Simulation summary

* Sr2CoO3 (Immm): CHGNet 0.3.0 (machine-learned potential) Voigt–Reuss–Hill shear modulus 31.14 GPa, Hill-averaged Young's modulus 81.09 GPa, ν_VRH 0.302, polycrystalline longitudinal sound velocity 4.610 km/s, transverse acoustic velocity vT in polycrystalline form 2.454 km/s, elastic-constant Debye temperature TD 330.2 K
* TaHf (Fd-3m), using the HfW cell parameters: DFT (PBEsol) density of states N(E) averaged over approximately EF ± 0.2 eV 1.469 states/eV per atom, mean Fermi velocity ⟨vF⟩ 4.727 10⁵ m/s
* carbon (C) (R-3m), under +3.6% shear between [1-100] and [0001]: DFT-LDA (remark: doubtful: the k-mesh, or the interpolation on it, may be too coarse; without LO-TO splitting) highest phonon wavenumber at q = 0 (without LO–TO splitting) 1606 1/cm [observed: unstrained C (diamond, Fd-3m): highest zone-centre phonon 1332 cm⁻¹ (single crystal, Raman)]
* AlCa₃N (Pm-3m): r2SCAN meta-GGA formation enthalpy -0.6 eV atom⁻¹